At the ωB97X-D3(BJ) level, the gas-phase reaction Al(CH3CH(CH3)O)(CH3)2 + Si(OH)(OSiH3)3 → Al(OSi(OSiH3)3)(CH3CH(CH3)O)(CH3) + CH4 (second reactant: a molecular model of a lone silanol; surface modeled: silica) (remark: the new group bends back onto the metal, which a surface may not allow) shows an entropy of reaction at 298 K and 1 bar of -119.3 J/(mol K) and a zero-point energy correction to the reaction enthalpy of 7.7 kJ mol⁻¹.